Relaxed structures from a DFT study of Mn substituting for Al at the coincidence interface of NiAl(110) with Si-terminated 3C-SiC(111)

They can include metastable forms and reference structures, such as a clean host or a free molecule. Learned potentials proposed many of the starting structures, and made any amorphous part.

A periodic cell (Al59C56MnNi60Si56, net moment 4.8 μB), relaxed in r2SCAN with the first 48 atoms held:
232
Lattice="0 8.0993 0 -14.3177 0 0 -0.8607 0.5559 22.5271" pbc="T T T"
Ni -14.124 4.299 0.047
Ni -2.781 4.528 0.047
Al -9.763 6.338 0.011
Al -7.002 6.496 0.005
Ni -11.021 0.296 0.065
Ni -5.818 0.423 0.099
Ni -11.247 4.211 0.06
Ni -5.642 4.622 0.052
Ni -8.423 0.362 0.175
Si -0.983 2.911 19.941
Si -4.018 3.498 19.939
Si -2.995 0.574 19.981
Si -6.059 1.154 20.046
Si -12.248 2.318 19.992
Si -7.07 4.089 19.998
Si -10.185 4.643 19.998
Si -13.252 5.197 19.985
Si -1.98 5.768 19.963
Si -5.034 6.35 19.972
Si -8.126 6.944 19.963
Si -11.228 7.547 19.997
Si -14.271 8.115 19.969
Si -9.154 1.729 20.083
C -5.705 2.917 20.533
C -12.92 6.954 20.512
C -13.958 1.771 20.632
C -2.678 2.324 20.575
C -11.867 4.051 20.627
C -14.94 4.632 20.563
C -3.672 5.217 20.558
C -6.752 5.821 20.614
C -9.829 6.373 20.64
C -1.64 7.537 20.566
C -7.776 0.564 20.729
C -10.888 1.192 20.685
C -8.787 3.513 20.653
C -4.682 8.102 20.661
Ni -14.864 0.825 22.399
Ni -3.714 1.017 22.411
Al -13.605 2.851 22.443
Al -10.721 2.905 22.385
Al -2.242 3.004 22.447
Ni -9.293 4.966 22.406
Al -13.447 6.874 22.447
Al -7.948 3.015 22.503
Al -5.167 3.062 22.468
Al -2.092 6.977 22.46
Al -5.022 7.127 22.519
Al -1.282 0.375 1.844
Al -12.693 0.328 1.908
Al -4.181 0.42 1.946
Ni -14.183 2.368 1.927
Ni -2.782 2.425 1.884
Ni -5.646 2.451 1.941
Ni -14.107 6.419 1.865
Ni -11.241 6.393 1.931
Ni -2.699 6.467 1.937
Ni -11.271 2.327 1.974
Ni -8.466 2.382 1.976
Al -12.702 4.375 1.977
Al -9.837 4.385 1.989
Al -7.044 4.441 1.998
Al -1.287 4.421 1.959
Al -4.181 4.461 1.995
Ni -8.42 6.456 2.031
Ni -5.599 6.503 2.024
Al -9.845 0.346 2.092
Al -7.034 0.4 2.112
Ni -14.166 0.39 3.887
Ni -2.708 0.355 3.912
Al -1.314 2.389 3.948
Al -1.247 6.456 3.943
Ni -11.32 0.388 4.015
Ni -5.566 0.354 4.033
Al -12.742 2.386 3.978
Al -9.862 2.398 4.045
Al -4.16 2.401 3.995
Ni -14.157 4.406 3.966
Ni -11.299 4.397 3.993
Ni -8.447 4.423 4.015
Ni -5.588 4.447 4.009
Ni -2.717 4.439 3.987
Al -12.727 6.443 3.977
Al -9.889 6.433 4.046
Al -4.133 6.456 3.998
Ni -8.447 0.37 4.106
Al -7.004 2.408 4.054
Al -7.022 6.443 4.06
Al -1.273 0.373 5.939
Al -12.776 0.377 5.994
Al -4.11 0.378 6.005
Ni -14.198 2.411 5.987
Ni -11.33 2.4 6.035
Ni -2.708 2.413 6.032
Al -12.739 4.432 6.01
Al -4.151 4.398 6.017
Al -1.271 4.421 5.963
Ni -14.165 6.434 6.022
Ni -5.567 6.432 6.033
Ni -2.677 6.43 5.992
Al -9.902 0.38 6.058
Al -6.984 0.372 6.059
Ni -8.428 2.374 6.103
Ni -5.555 2.378 6.103
Al -9.884 4.424 6.054
Al -7.019 4.407 6.055
Ni -11.335 6.466 6.074
Ni -8.466 6.465 6.082
Ni -5.527 0.292 8.027
Ni -2.663 0.269 7.969
Ni -14.214 0.435 8.006
Ni -11.357 0.432 8.028
Ni -8.423 0.38 8.04
Al -12.805 2.426 8.021
Ni -14.216 4.41 8
Ni -2.67 4.477 7.952
Al -4.096 6.419 8.017
Al -9.899 2.416 8.09
Al -1.359 2.394 8.067
Ni -11.358 4.433 8.078
Ni -8.455 4.415 8.106
Ni -5.564 4.435 8.058
Al -6.998 6.433 8.064
Al -12.774 6.48 8.102
Al -9.911 6.466 8.103
Al -1.221 6.45 8.068
Al -6.95 2.387 8.158
Mn -4.086 2.365 8.203
Al -4.09 0.335 10.022
Al -12.788 0.424 10.016
Al -1.31 0.382 10.027
Ni -11.491 2.424 10.04
Al -4.105 4.381 10.002
Al -1.329 4.399 10.019
Al -12.8 4.477 10.022
Ni -5.449 6.422 10.02
Al -6.968 0.341 10.056
Al -9.895 0.399 10.051
Ni -8.529 2.325 10.116
Ni -14.299 2.469 10.061
Al -9.913 4.466 10.06
Al -7.011 4.46 10.053
Ni -2.619 6.358 10.065
Ni -8.399 6.542 10.061
Ni -11.335 6.609 10.164
Ni -14.144 6.534 10.315
Ni -5.569 2.307 10.356
Ni -2.763 2.312 10.867
Si -12.195 2.289 12.32
Si -2.06 5.785 12.339
Si -5.126 6.335 12.326
Si -6.086 1.148 12.445
Si -9.136 1.727 12.385
Si -0.929 2.858 12.368
Si -13.292 5.232 12.431
Si -8.168 6.882 12.373
Si -11.202 7.436 12.413
Si -14.264 7.995 12.418
Si -3.025 0.534 12.48
Si -4.098 3.432 12.495
Si -7.147 4.012 12.493
Si -10.202 4.618 12.492
C -7.792 0.543 13.046
C -10.848 1.119 13.019
C -13.907 1.682 13.001
C -2.672 2.298 13.041
C -0.676 4.615 13.021
C -3.745 5.193 13.029
C -4.734 8.067 13.048
C -5.775 2.869 13.127
C -8.838 3.444 13.114
C -11.92 4.031 13.051
C -6.79 5.767 13.077
C -9.839 6.343 13.123
C -12.894 6.92 13.126
C -1.665 7.491 13.068
Si -10.859 1.136 14.932
Si -13.925 1.71 14.919
Si -0.655 4.612 14.924
Si -3.725 5.194 14.934
Si -4.734 8.074 14.948
Si -7.798 0.557 14.95
Si -2.683 2.301 14.954
Si -5.765 2.872 15.008
Si -8.829 3.449 14.993
Si -11.901 4.031 14.951
Si -6.782 5.772 14.958
Si -9.839 6.35 14.986
Si -12.901 6.922 14.987
Si -1.662 7.496 14.955
C -1.317 1.148 15.547
C -13.604 3.455 15.549
C -2.35 4.045 15.545
C -12.559 0.573 15.574
C -4.384 1.718 15.573
C -7.463 2.293 15.616
C -10.533 2.875 15.593
C -5.414 4.624 15.583
C -8.474 5.197 15.602
C -11.539 5.768 15.6
C -14.612 6.348 15.57
C -3.365 6.93 15.563
C -6.43 7.514 15.579
C -9.495 8.1 15.593
Si -1.321 1.154 17.445
Si -13.597 3.469 17.447
Si -2.342 4.054 17.438
Si -12.568 0.578 17.466
Si -4.385 1.726 17.474
Si -7.453 2.303 17.514
Si -10.524 2.883 17.495
Si -5.406 4.629 17.468
Si -8.47 5.198 17.482
Si -11.542 5.774 17.483
Si -14.608 6.356 17.462
Si -3.358 6.938 17.457
Si -6.424 7.523 17.471
Si -9.498 8.108 17.484
C -3.018 0.581 18.081
C -6.086 1.147 18.126
C -12.233 2.317 18.102
C -0.98 2.897 18.053
C -4.032 3.477 18.052
C -7.104 4.057 18.103
C -10.169 4.627 18.11
C -13.24 5.198 18.078
C -1.99 5.791 18.062
C -5.059 6.377 18.083
C -8.129 6.953 18.093
C -11.191 7.529 18.103
C -14.273 8.116 18.07
C -9.156 1.736 18.162

A periodic cell (Al59C56MnNi60Si56, net moment 4.6 μB), relaxed in r2SCAN with the first 48 atoms held:
232
Lattice="0 8.0993 0 -14.3177 0 0 -0.8607 0.5559 22.5271" pbc="T T T"
Ni -14.124 4.299 0.047
Ni -2.781 4.528 0.047
Al -9.763 6.338 0.011
Al -7.002 6.496 0.005
Ni -11.021 0.296 0.065
Ni -5.818 0.423 0.099
Ni -11.247 4.211 0.06
Ni -5.642 4.622 0.052
Ni -8.423 0.362 0.175
Si -0.983 2.911 19.941
Si -4.018 3.498 19.939
Si -2.995 0.574 19.981
Si -6.059 1.154 20.046
Si -12.248 2.318 19.992
Si -7.07 4.089 19.998
Si -10.185 4.643 19.998
Si -13.252 5.197 19.985
Si -1.98 5.768 19.963
Si -5.034 6.35 19.972
Si -8.126 6.944 19.963
Si -11.228 7.547 19.997
Si -14.271 8.115 19.969
Si -9.154 1.729 20.083
C -5.705 2.917 20.533
C -12.92 6.954 20.512
C -13.958 1.771 20.632
C -2.678 2.324 20.575
C -11.867 4.051 20.627
C -14.94 4.632 20.563
C -3.672 5.217 20.558
C -6.752 5.821 20.614
C -9.829 6.373 20.64
C -1.64 7.537 20.566
C -7.776 0.564 20.729
C -10.888 1.192 20.685
C -8.787 3.513 20.653
C -4.682 8.102 20.661
Ni -14.864 0.825 22.399
Ni -3.714 1.017 22.411
Al -13.605 2.851 22.443
Al -10.721 2.905 22.385
Al -2.242 3.004 22.447
Ni -9.293 4.966 22.406
Al -13.447 6.874 22.447
Al -7.948 3.015 22.503
Al -5.167 3.062 22.468
Al -2.092 6.977 22.46
Al -5.022 7.127 22.519
Al -1.279 0.369 1.845
Al -12.694 0.323 1.911
Al -4.177 0.415 1.946
Ni -14.182 2.362 1.928
Ni -5.644 2.443 1.941
Ni -2.778 2.421 1.884
Ni -14.106 6.414 1.864
Ni -11.241 6.388 1.931
Ni -2.696 6.462 1.939
Ni -11.271 2.322 1.975
Ni -8.466 2.377 1.977
Al -12.704 4.368 1.981
Al -9.836 4.379 1.988
Al -7.044 4.434 1.994
Al -1.282 4.415 1.961
Al -4.178 4.455 1.993
Ni -8.419 6.45 2.03
Ni -5.597 6.498 2.026
Al -9.844 0.34 2.092
Al -7.035 0.393 2.109
Ni -2.702 0.343 3.914
Ni -14.169 0.375 3.901
Al -1.247 6.443 3.948
Ni -5.567 0.343 4.024
Ni -11.316 0.374 4.013
Al -12.744 2.374 3.982
Al -9.862 2.384 4.045
Al -4.154 2.388 3.993
Al -1.308 2.377 3.951
Ni -14.162 4.399 3.981
Ni -11.294 4.382 3.991
Ni -8.441 4.408 4.015
Ni -5.591 4.432 3.997
Ni -2.709 4.427 3.988
Al -12.722 6.429 3.974
Al -9.882 6.419 4.045
Al -4.132 6.443 3.994
Ni -8.44 0.356 4.108
Al -7.003 2.395 4.051
Al -7.018 6.429 4.061
Al -4.109 0.349 5.988
Al -12.765 0.354 5.988
Al -1.274 0.362 5.96
Ni -14.191 2.391 5.999
Ni -11.332 2.379 6.041
Ni -2.718 2.389 6.03
Al -12.731 4.413 6.005
Al -4.153 4.387 6
Al -1.274 4.39 5.988
Ni -14.161 6.417 6.012
Ni -5.562 6.418 6.038
Ni -2.684 6.408 5.992
Al -9.895 0.359 6.056
Al -6.974 0.354 6.065
Ni -8.426 2.353 6.094
Ni -5.545 2.355 6.094
Al -9.874 4.404 6.053
Al -7.006 4.385 6.059
Ni -11.32 6.442 6.07
Ni -8.45 6.443 6.087
Ni -2.682 0.235 7.97
Ni -5.492 0.3 8.043
Ni -14.178 0.356 7.992
Ni -11.347 0.407 8.025
Ni -8.421 0.353 8.037
Al -12.822 2.394 8.036
Ni -14.18 4.414 7.991
Ni -2.702 4.442 7.961
Al -4.099 6.39 8.022
Al -4.074 2.336 8.139
Al -9.897 2.39 8.084
Al -6.964 2.358 8.141
Mn -1.346 2.357 8.143
Ni -11.35 4.401 8.07
Ni -8.445 4.39 8.107
Ni -5.534 4.372 8.078
Al -12.754 6.448 8.098
Al -9.899 6.437 8.104
Al -6.98 6.407 8.07
Al -1.223 6.416 8.057
Al -4.058 0.288 10.038
Al -1.286 0.35 10.013
Al -12.767 0.38 10.013
Al -9.883 0.37 10.048
Ni -11.481 2.399 10.036
Al -4.086 4.356 10.021
Al -1.305 4.36 10.004
Al -12.775 4.455 10.024
Ni -5.444 6.393 10.025
Al -6.959 0.318 10.054
Ni -8.531 2.301 10.105
Al -9.901 4.435 10.057
Al -6.998 4.417 10.059
Ni -2.601 6.325 10.061
Ni -8.387 6.517 10.064
Ni -5.505 2.252 10.244
Ni -14.227 2.436 10.175
Ni -11.316 6.576 10.175
Ni -14.131 6.484 10.3
Ni -2.719 2.293 10.852
Si -12.206 2.298 12.321
Si -2.063 5.788 12.336
Si -5.129 6.338 12.333
Si -6.086 1.162 12.427
Si -9.139 1.736 12.379
Si -0.937 2.865 12.394
Si -13.299 5.239 12.428
Si -8.168 6.889 12.377
Si -11.205 7.442 12.414
Si -14.269 8.005 12.418
Si -3.026 0.538 12.48
Si -4.101 3.435 12.482
Si -7.153 4.027 12.495
Si -10.208 4.626 12.49
C -7.793 0.553 13.04
C -10.854 1.127 13.013
C -13.912 1.687 13.012
C -2.679 2.302 13.044
C -11.926 4.039 13.05
C -0.68 4.622 13.026
C -3.746 5.196 13.029
C -4.738 8.075 13.044
C -5.779 2.878 13.119
C -8.845 3.453 13.114
C -6.794 5.777 13.085
C -9.842 6.35 13.123
C -12.899 6.928 13.122
C -1.667 7.494 13.066
Si -7.799 0.564 14.946
Si -10.862 1.142 14.93
Si -13.928 1.714 14.927
Si -0.658 4.618 14.929
Si -3.727 5.197 14.932
Si -4.737 8.08 14.945
Si -2.687 2.304 14.956
Si -5.769 2.878 14.999
Si -8.833 3.455 14.992
Si -11.905 4.037 14.95
Si -6.784 5.779 14.961
Si -9.841 6.356 14.986
Si -12.905 6.928 14.985
Si -1.665 7.5 14.954
C -1.32 1.151 15.549
C -2.352 4.049 15.546
C -12.561 0.578 15.575
C -4.388 1.723 15.573
C -7.465 2.299 15.613
C -10.536 2.88 15.592
C -13.606 3.46 15.551
C -5.416 4.628 15.582
C -8.478 5.202 15.603
C -11.542 5.774 15.598
C -14.614 6.354 15.571
C -3.368 6.934 15.561
C -6.433 7.52 15.58
C -9.497 8.106 15.59
Si -1.324 1.157 17.446
Si -13.598 3.472 17.449
Si -2.344 4.056 17.439
Si -12.569 0.581 17.466
Si -4.388 1.729 17.473
Si -7.455 2.306 17.512
Si -10.525 2.886 17.495
Si -5.407 4.631 17.467
Si -8.472 5.201 17.482
Si -11.543 5.777 17.482
Si -14.61 6.359 17.463
Si -3.36 6.941 17.456
Si -6.425 7.526 17.47
Si -9.498 8.111 17.482
C -3.02 0.583 18.081
C -6.088 1.15 18.127
C -12.234 2.32 18.102
C -0.981 2.899 18.054
C -4.034 3.479 18.052
C -7.106 4.059 18.103
C -10.17 4.629 18.11
C -13.241 5.201 18.078
C -1.992 5.794 18.062
C -5.06 6.379 18.083
C -8.13 6.956 18.092
C -11.192 7.532 18.103
C -14.274 8.118 18.07
C -9.157 1.739 18.161

A periodic cell (Al59C56MnNi60Si56, net moment 4.9 μB), relaxed in r2SCAN with the first 48 atoms held:
232
Lattice="0 8.0993 0 -14.3177 0 0 -0.8607 0.5559 22.5271" pbc="T T T"
Ni -14.124 4.299 0.047
Ni -2.781 4.528 0.047
Al -9.763 6.338 0.011
Al -7.002 6.496 0.005
Ni -11.021 0.296 0.065
Ni -5.818 0.423 0.099
Ni -11.247 4.211 0.06
Ni -5.642 4.622 0.052
Ni -8.423 0.362 0.175
Si -0.983 2.911 19.941
Si -4.018 3.498 19.939
Si -2.995 0.574 19.981
Si -6.059 1.154 20.046
Si -12.248 2.318 19.992
Si -7.07 4.089 19.998
Si -10.185 4.643 19.998
Si -13.252 5.197 19.985
Si -1.98 5.768 19.963
Si -5.034 6.35 19.972
Si -8.126 6.944 19.963
Si -11.228 7.547 19.997
Si -14.271 8.115 19.969
Si -9.154 1.729 20.083
C -5.705 2.917 20.533
C -12.92 6.954 20.512
C -13.958 1.771 20.632
C -2.678 2.324 20.575
C -11.867 4.051 20.627
C -14.94 4.632 20.563
C -3.672 5.217 20.558
C -6.752 5.821 20.614
C -9.829 6.373 20.64
C -1.64 7.537 20.566
C -7.776 0.564 20.729
C -10.888 1.192 20.685
C -8.787 3.513 20.653
C -4.682 8.102 20.661
Ni -14.864 0.825 22.399
Ni -3.714 1.017 22.411
Al -13.605 2.851 22.443
Al -10.721 2.905 22.385
Al -2.242 3.004 22.447
Ni -9.293 4.966 22.406
Al -13.447 6.874 22.447
Al -7.948 3.015 22.503
Al -5.167 3.062 22.468
Al -2.092 6.977 22.46
Al -5.022 7.127 22.519
Al -1.279 0.371 1.843
Al -12.692 0.324 1.91
Al -4.18 0.416 1.942
Ni -14.181 2.363 1.927
Ni -5.645 2.445 1.94
Ni -2.78 2.421 1.886
Ni -14.105 6.415 1.863
Ni -11.24 6.388 1.93
Ni -2.698 6.463 1.935
Ni -11.27 2.322 1.972
Ni -8.466 2.378 1.976
Al -12.702 4.368 1.98
Al -9.837 4.379 1.99
Al -7.045 4.436 1.994
Al -1.283 4.416 1.958
Al -4.18 4.456 1.991
Ni -8.419 6.451 2.031
Ni -5.599 6.498 2.026
Al -9.845 0.34 2.093
Al -7.035 0.393 2.109
Ni -2.708 0.345 3.9
Ni -14.168 0.379 3.892
Al -1.312 2.377 3.95
Al -1.249 6.444 3.939
Ni -5.565 0.345 4.024
Ni -11.318 0.375 4.019
Al -12.74 2.374 3.982
Al -9.861 2.386 4.041
Al -7.002 2.397 4.049
Al -4.155 2.389 3.996
Ni -14.158 4.394 3.971
Ni -11.298 4.386 3.998
Ni -8.439 4.41 4.013
Ni -5.588 4.433 3.997
Ni -2.716 4.427 3.98
Al -12.725 6.432 3.974
Al -9.882 6.421 4.045
Al -4.132 6.445 3.995
Ni -8.438 0.358 4.107
Al -7.017 6.431 4.064
Al -1.277 0.358 5.936
Al -12.772 0.351 6.005
Al -4.108 0.353 5.988
Ni -14.197 2.391 5.986
Ni -11.321 2.386 6.033
Al -12.739 4.424 6.021
Al -4.153 4.391 6.001
Al -1.28 4.4 5.961
Ni -14.183 6.416 5.999
Ni -5.557 6.423 6.041
Ni -2.679 6.41 5.998
Al -9.892 0.362 6.054
Al -6.973 0.355 6.066
Ni -8.422 2.356 6.091
Ni -5.549 2.359 6.094
Ni -2.719 2.394 6.055
Al -9.87 4.408 6.05
Al -7.005 4.391 6.059
Ni -11.318 6.447 6.059
Ni -8.452 6.447 6.09
Ni -5.49 0.303 8.041
Ni -2.666 0.264 7.964
Ni -14.226 0.431 8
Ni -11.329 0.429 8.028
Ni -8.424 0.359 8.04
Al -12.798 2.403 8.016
Ni -14.236 4.36 7.987
Ni -2.689 4.428 7.959
Al -4.088 6.396 8.024
Al -4.097 2.343 8.143
Al -9.886 2.395 8.087
Al -6.966 2.364 8.142
Al -1.346 2.37 8.077
Ni -11.33 4.385 8.066
Ni -8.443 4.398 8.108
Ni -5.534 4.38 8.075
Al -9.918 6.443 8.108
Al -6.982 6.413 8.071
Al -1.203 6.426 8.071
Mn -12.771 6.455 8.106
Al -4.063 0.292 10.037
Al -12.781 0.387 9.995
Al -1.296 0.354 10.031
Ni -11.492 2.407 10.038
Al -4.092 4.363 10.021
Al -1.317 4.377 10.022
Al -12.797 4.469 9.998
Ni -5.443 6.397 10.024
Al -6.958 0.32 10.054
Al -9.882 0.379 10.056
Ni -8.523 2.306 10.111
Ni -14.282 2.446 10.071
Al -9.902 4.439 10.058
Al -6.997 4.425 10.059
Ni -2.609 6.334 10.062
Ni -8.389 6.52 10.066
Ni -11.311 6.589 10.197
Ni -5.507 2.258 10.253
Ni -14.141 6.503 10.349
Ni -2.739 2.296 10.852
Si -12.201 2.294 12.317
Si -2.062 5.788 12.341
Si -5.129 6.339 12.333
Si -6.086 1.162 12.43
Si -9.138 1.736 12.383
Si -0.937 2.858 12.377
Si -13.3 5.239 12.43
Si -8.168 6.889 12.379
Si -11.203 7.442 12.423
Si -14.269 7.999 12.424
Si -3.027 0.54 12.486
Si -4.1 3.433 12.486
Si -7.153 4.026 12.495
Si -10.209 4.629 12.492
C -7.793 0.553 13.042
C -10.851 1.126 13.018
C -13.911 1.685 13.003
C -2.677 2.302 13.05
C -11.926 4.038 13.047
C -0.68 4.617 13.024
C -3.746 5.196 13.03
C -4.739 8.074 13.046
C -5.78 2.877 13.121
C -8.845 3.454 13.114
C -6.793 5.777 13.085
C -9.84 6.35 13.128
C -12.896 6.926 13.128
C -1.668 7.494 13.072
Si -7.799 0.563 14.948
Si -10.862 1.141 14.932
Si -13.928 1.713 14.921
Si -11.905 4.036 14.95
Si -0.658 4.615 14.927
Si -3.727 5.197 14.934
Si -4.738 8.079 14.947
Si -2.686 2.304 14.957
Si -5.769 2.877 15.001
Si -8.833 3.455 14.993
Si -6.784 5.778 14.962
Si -9.84 6.355 14.99
Si -12.904 6.926 14.989
Si -1.665 7.499 14.957
C -1.319 1.15 15.55
C -2.353 4.048 15.548
C -12.561 0.577 15.575
C -4.388 1.722 15.574
C -7.466 2.299 15.614
C -10.536 2.88 15.593
C -13.606 3.458 15.55
C -5.416 4.628 15.583
C -8.477 5.201 15.605
C -11.541 5.772 15.6
C -14.615 6.351 15.572
C -3.369 6.933 15.564
C -6.433 7.519 15.581
C -9.497 8.105 15.592
Si -1.323 1.156 17.446
Si -13.598 3.471 17.448
Si -2.343 4.056 17.439
Si -12.569 0.581 17.466
Si -4.388 1.728 17.474
Si -7.455 2.306 17.512
Si -10.525 2.886 17.495
Si -5.407 4.631 17.468
Si -8.472 5.2 17.483
Si -11.543 5.775 17.484
Si -14.61 6.358 17.464
Si -3.36 6.94 17.457
Si -6.425 7.526 17.471
Si -9.499 8.111 17.484
C -3.02 0.583 18.081
C -6.088 1.15 18.127
C -12.234 2.319 18.102
C -0.981 2.899 18.054
C -4.034 3.479 18.053
C -7.105 4.059 18.103
C -10.17 4.629 18.11
C -13.241 5.199 18.078
C -1.992 5.793 18.063
C -5.06 6.379 18.083
C -8.13 6.955 18.093
C -11.192 7.531 18.103
C -14.274 8.117 18.071
C -9.157 1.739 18.162

A periodic cell (Al59C56MnNi60Si56, net moment 4.7 μB), relaxed in r2SCAN with the first 48 atoms held:
232
Lattice="0 8.0993 0 -14.3177 0 0 -0.8607 0.5559 22.5271" pbc="T T T"
Ni -14.124 4.299 0.047
Ni -2.781 4.528 0.047
Al -9.763 6.338 0.011
Al -7.002 6.496 0.005
Ni -11.021 0.296 0.065
Ni -5.818 0.423 0.099
Ni -11.247 4.211 0.06
Ni -5.642 4.622 0.052
Ni -8.423 0.362 0.175
Si -0.983 2.911 19.941
Si -4.018 3.498 19.939
Si -2.995 0.574 19.981
Si -6.059 1.154 20.046
Si -12.248 2.318 19.992
Si -7.07 4.089 19.998
Si -10.185 4.643 19.998
Si -13.252 5.197 19.985
Si -1.98 5.768 19.963
Si -5.034 6.35 19.972
Si -8.126 6.944 19.963
Si -11.228 7.547 19.997
Si -14.271 8.115 19.969
Si -9.154 1.729 20.083
C -5.705 2.917 20.533
C -12.92 6.954 20.512
C -13.958 1.771 20.632
C -2.678 2.324 20.575
C -11.867 4.051 20.627
C -14.94 4.632 20.563
C -3.672 5.217 20.558
C -6.752 5.821 20.614
C -9.829 6.373 20.64
C -1.64 7.537 20.566
C -7.776 0.564 20.729
C -10.888 1.192 20.685
C -8.787 3.513 20.653
C -4.682 8.102 20.661
Ni -14.864 0.825 22.399
Ni -3.714 1.017 22.411
Al -13.605 2.851 22.443
Al -10.721 2.905 22.385
Al -2.242 3.004 22.447
Ni -9.293 4.966 22.406
Al -13.447 6.874 22.447
Al -7.948 3.015 22.503
Al -5.167 3.062 22.468
Al -2.092 6.977 22.46
Al -5.022 7.127 22.519
Al -1.275 0.368 1.843
Al -12.688 0.32 1.91
Al -4.173 0.412 1.945
Ni -14.178 2.361 1.927
Ni -5.64 2.44 1.942
Ni -2.774 2.417 1.888
Ni -14.103 6.412 1.869
Ni -11.238 6.386 1.933
Ni -2.691 6.458 1.937
Ni -11.266 2.319 1.972
Ni -8.462 2.372 1.978
Al -12.7 4.365 1.979
Al -9.832 4.376 1.988
Al -7.039 4.431 1.997
Al -1.28 4.412 1.961
Al -4.174 4.451 1.994
Ni -8.415 6.446 2.031
Ni -5.591 6.494 2.026
Al -9.842 0.335 2.094
Al -7.031 0.388 2.11
Ni -2.69 0.333 3.905
Ni -14.161 0.369 3.89
Ni -5.553 0.335 4.024
Ni -11.313 0.364 4.021
Al -12.735 2.364 3.979
Al -9.856 2.375 4.043
Al -6.993 2.387 4.049
Al -4.141 2.38 3.999
Al -1.3 2.367 3.957
Ni -14.149 4.388 3.974
Ni -11.291 4.377 3.991
Ni -8.435 4.4 4.015
Ni -5.576 4.422 4.001
Ni -2.699 4.417 3.991
Al -12.719 6.423 3.984
Al -9.878 6.411 4.049
Al -4.12 6.434 3.995
Al -1.235 6.434 3.951
Ni -8.433 0.347 4.108
Al -7.007 6.421 4.061
Al -1.256 0.339 5.948
Al -12.762 0.341 6.005
Al -4.092 0.34 5.986
Ni -14.175 2.372 5.998
Ni -11.32 2.361 6.036
Al -12.725 4.395 6.012
Al -9.864 4.393 6.047
Al -4.135 4.374 6.008
Al -1.255 4.385 5.977
Ni -14.148 6.397 6.042
Ni -5.543 6.406 6.039
Ni -2.665 6.393 5.999
Al -9.887 0.342 6.057
Al -6.959 0.341 6.06
Ni -8.414 2.34 6.087
Ni -5.533 2.345 6.092
Ni -2.694 2.381 6.064
Al -6.993 4.375 6.056
Ni -11.324 6.431 6.082
Ni -8.436 6.432 6.083
Ni -2.661 0.248 7.961
Ni -8.4 0.34 8.03
Ni -5.476 0.287 8.034
Ni -14.189 0.375 8.025
Ni -11.335 0.382 8.03
Ni -14.191 4.371 8.004
Ni -11.319 4.385 8.042
Ni -2.662 4.407 7.974
Al -4.077 6.376 8.022
Al -6.952 2.348 8.136
Al -4.077 2.327 8.146
Al -12.777 2.394 8.056
Al -9.876 2.37 8.073
Al -1.313 2.351 8.082
Ni -8.434 4.379 8.099
Ni -5.52 4.361 8.076
Al -12.746 6.412 8.137
Al -9.886 6.424 8.101
Al -6.964 6.393 8.066
Al -1.214 6.408 8.067
Al -9.848 0.346 10.043
Al -6.94 0.303 10.048
Al -4.059 0.276 10.036
Al -1.306 0.342 10.031
Al -12.757 0.375 10.022
Ni -11.411 2.336 10.036
Al -4.072 4.349 10.021
Al -9.892 4.423 10.04
Al -1.258 4.378 10.043
Ni -5.433 6.38 10.021
Ni -8.511 2.289 10.101
Ni -14.284 2.399 10.09
Mn -12.719 4.42 10.13
Al -6.986 4.405 10.055
Ni -2.6 6.318 10.058
Ni -8.37 6.501 10.063
Ni -5.502 2.246 10.246
Ni -11.302 6.575 10.185
Ni -14.137 6.507 10.303
Ni -2.743 2.287 10.852
Si -12.215 2.297 12.312
Si -2.078 5.792 12.342
Si -5.139 6.34 12.332
Si -6.095 1.164 12.425
Si -9.15 1.739 12.374
Si -0.947 2.866 12.382
Si -13.329 5.263 12.415
Si -8.178 6.891 12.374
Si -11.218 7.446 12.417
Si -14.278 8.011 12.425
Si -3.037 0.545 12.487
Si -4.109 3.435 12.486
Si -7.162 4.03 12.49
Si -10.224 4.636 12.48
C -7.803 0.556 13.037
C -10.862 1.13 13.013
C -13.921 1.693 13.008
C -11.943 4.046 13.029
C -0.697 4.626 13.028
C -3.758 5.198 13.031
C -4.748 8.076 13.045
C -2.687 2.306 13.051
C -5.79 2.879 13.119
C -8.858 3.459 13.103
C -6.804 5.779 13.084
C -9.852 6.353 13.121
C -12.91 6.937 13.133
C -1.677 7.498 13.069
Si -7.807 0.566 14.944
Si -10.871 1.145 14.929
Si -13.936 1.718 14.924
Si -11.917 4.041 14.942
Si -0.668 4.62 14.928
Si -3.735 5.199 14.934
Si -4.745 8.081 14.945
Si -2.694 2.307 14.959
Si -5.777 2.88 14.999
Si -8.843 3.459 14.986
Si -6.792 5.781 14.96
Si -9.85 6.357 14.984
Si -12.914 6.933 14.99
Si -1.672 7.503 14.956
C -13.614 3.463 15.548
C -2.361 4.051 15.55
C -12.568 0.582 15.577
C -1.326 1.154 15.551
C -4.396 1.724 15.574
C -7.475 2.302 15.61
C -10.546 2.885 15.586
C -5.424 4.63 15.583
C -8.485 5.204 15.601
C -11.55 5.775 15.596
C -14.623 6.356 15.573
C -3.376 6.936 15.562
C -6.441 7.522 15.579
C -9.505 8.107 15.588
Si -1.327 1.158 17.446
Si -13.602 3.473 17.447
Si -2.348 4.057 17.44
Si -12.573 0.583 17.467
Si -4.393 1.73 17.473
Si -7.46 2.308 17.51
Si -10.531 2.889 17.492
Si -5.412 4.632 17.467
Si -8.476 5.202 17.481
Si -11.548 5.777 17.482
Si -14.615 6.361 17.464
Si -3.364 6.942 17.457
Si -6.43 7.528 17.47
Si -9.503 8.112 17.481
C -3.024 0.584 18.081
C -6.093 1.151 18.126
C -12.238 2.322 18.102
C -0.985 2.9 18.054
C -4.038 3.48 18.053
C -7.11 4.06 18.102
C -10.174 4.631 18.109
C -13.245 5.202 18.078
C -1.996 5.795 18.063
C -5.064 6.381 18.083
C -8.134 6.957 18.092
C -11.196 7.533 18.102
C -14.277 8.119 18.071
C -9.162 1.74 18.159
